Calculated properties

[DFT-LDA] ordered InSe0.75S0.25 (P3m1, trigonal), neutral indium vacancy (site 4 of 4), supercell size: 32 atoms (remark: doubtful): net spin moment of the cell = 0.496 μB, largest spin moment on one atom = 0.084 μB
[hybrid DFT (HSE06)] TaMo2TiS8 (P-6m2, hexagonal), iron incorporated on the molybdenum sublattice, 1 in every 6 substituted (remark: doubtful): net spin moment of the cell = 0.638 μB
[r²SCAN+rVV10] YAlO3 (Pnma), Se substituting for Al, 1 in 8: net spin moment of the cell = 1 μB, largest spin moment on one atom = 0.333 μB
[DFT-LDA] SnZrRa2O6 (Fm-3m, cubic), potassium incorporated on the radium sublattice, 1 in every 8 substituted (remark: doubtful): net spin moment of the cell = 0.997 μB
[r²SCAN+rVV10] Mg6IrBi2 (P31m), Co substituting for Ir, 1 in 6 (remark: doubtful): net spin moment of the cell = 1.396 μB
[r²SCAN+rVV10] geikielite (magnesium titanate) (R-3, rhombohedral), manganese incorporated on the titanium sublattice, 1 in every 14 substituted: net spin moment of the cell = 3 μB, largest spin moment on one atom = 2.599 μB
[AM05] LiNbO3-type zinc metastannate (R3c, rhombohedral), tungsten incorporated on the zinc sublattice, 1 in every 8 substituted (remark: doubtful: the moment doesn't fit the electron count, so bands are partly filled on this k-mesh): net spin moment of the cell = 2.593 μB, largest spin moment on one atom = 1.965 μB
[r²SCAN+D3(BJ)] BiN9 (P-1, triclinic), carbon incorporated on the nitrogen sublattice (site 1 of 9), 1 in every 36 substituted: net spin moment of the cell = 1 μB, largest spin moment on one atom = 0.244 μB
[DFT (PBEsol)] Ga2Na2GeS6 (Fdd2, orthorhombic), neutral gallium vacancy, supercell size: 44 atoms: net spin moment of the cell = 1 μB, largest spin moment on one atom = 0.333 μB
[mTASK] Cs2LiPO4 (Cmc21), Pt substituting for Li, 1 in 4: net spin moment of the cell = 1 μB, largest spin moment on one atom = 0.753 μB
[DFT (PBEsol)] Tl3CO3F (P6_3/m, hexagonal), boron incorporated on the carbon sublattice, 1 in every 4 substituted (remark: doubtful: the moment doesn't fit the electron count, so bands are partly filled on this k-mesh): net spin moment of the cell = 0.875 μB, largest spin moment on one atom = 0.152 μB
[DFT (PBEsol)] AlSrSiN3 (P2_1, monoclinic), neutral silicon vacancy, supercell size: 48 atoms (remark: doubtful: the moment doesn't fit the electron count, so bands are partly filled on this k-mesh): net spin moment of the cell = 3.113 μB, largest spin moment on one atom = 0.617 μB
[rVV10] PbIn2CaBr6 (R3, rhombohedral), neutral indium vacancy (site 2 of 2), supercell size: 30 atoms: net spin moment of the cell = 1 μB, largest spin moment on one atom = 0.324 μB
[DFT (r2SCAN)] cadmium germanium phosphide chalcopyrite, scandium incorporated on the cadmium sublattice, 1 in every 8 substituted (remark: doubtful: the moment doesn't fit the electron count, so bands are partly filled on this k-mesh): net spin moment of the cell = 0.752 μB, largest spin moment on one atom = 0.256 μB
[B3PW91] VRb2As2 (Ibam, orthorhombic), niobium incorporated on the vanadium sublattice, 1 in every 6 substituted: net spin moment of the cell = 6 μB
[DFT (r2SCAN)] Fe3Pd13 (Amm2), Cu substituting for Pd (site 3 of 7), 1 in 26 (remark: doubtful): net spin moment of the cell = 27.86 μB